DFT results

Ga2MgN4Si [I-42m, tetragonal], at p = 9 GPa
functional: GW (G0W0 from r2SCAN)
calculated min. direct gap: 5.125 eV

Br5Cs2MoO [I4mm, tetragonal], (001) in-plane biaxial strain of +3%
functional: CHGNet 0.3.0 (machine-learned potential)
remark: without LO-TO splitting
highest phonon wavenumber at q = 0 (without LO–TO splitting): 809 cm-1

MgSiZr2 [P4/mmm, tetragonal]
functional: PBEsol
cell volume per atom: 18.7 A^3/atom

As4BeCdGe2 [I-4, tetragonal]
functional: r2SCAN
effective mass of electrons: 0.21 m₀

ZrTiW2N2 [Amm2]
functional: r2SCAN+SOC
E_form: -0.71 eV/atom

BiLiSr [I4_1md, tetragonal]
functional: r2SCAN
hole effective mass (harmonic mean over directions): 0.649 m₀

Ag2CoSiO4 [I-42m]
functional: r2SCAN
net magnetization: 0.38 Bohr magnetons per atom

NbSiTa2 [Ama2, orthorhombic]
functional: MS-PBEl
D(E) averaged from about 0.2 eV below to about 0.2 eV above EF: 1.063 states/eV per atom

Ga4AlPAs4 [R3m]
functional: r2SCAN
a-axis lattice constant: 3.979 Å
lattice parameter c: 48.72 Å
ρ_calc: 4.746 g/cm^3
nearest-neighbor distance averaged over all atoms: 2.426 Å

ordered In0.25Al0.75P0.5Sb0.5 [Cm, monoclinic]
functional: HSEsol+SOC
calculated min. direct gap: 1.645 eV
hole effective mass (harmonic mean over directions): 0.218 m₀

IrPt10Rh [I4/mmm, tetragonal], at p = 1.5 GPa
functional: r2SCAN+SOC
cell volume per atom: 15.0 A^3/atom

Al3CuNiPt [P4mm, tetragonal]
functional: AM05
D(E) averaged from about 0.2 eV below to about 0.2 eV above EF: 0.311 states/eV per atom